Calculated properties

crystal; symmetry; case; theory; remark; ΔE_sub [eV]
Sc3HfC2S2; P3m1; Te substituting for S (next to 3 Hf and 3 Sc), 1 in 8; PET-MAD-S 1.6 (machine-learned potential); -; 2.70
Ga3BP4; P-4m2; Zn_Ga (site 2 of 2), substituted fraction x = 1/12; SevenNet-l3i5 (machine-learned potential); -; 0.28
BaBiO3; R3; Sn_Bi (site 2 of 2), substituted fraction x = 1/8; WC; doubtful: it includes the strain energy of another functional's geometry; -1.32
Rb2ZnAsH; P2_1/m; Al_Zn, substituted fraction x = 1/6; GGA-PBEsol; -; 0.57
Ga4Al2P3Sb3; P3m1; Pb_Ga (site 2 of 4), substituted fraction x = 1/12; GGA-PBEsol; doubtful; 1.67
LiTaO3; Cmcm; Br_O (next to 2 Li and 1 Ta), substituted fraction x = 1/18; SevenNet-l3i5 (machine-learned potential); -; 3.07
Ge2As2Te5; P-3m1; In_Te (next to 3 As), substituted fraction x = 1/20; LDA; doubtful: it includes the strain energy of another functional's geometry; 0.20
W2B; I4/mcm; Al_B, substituted fraction x = 1/8; r²SCAN; -; 2.08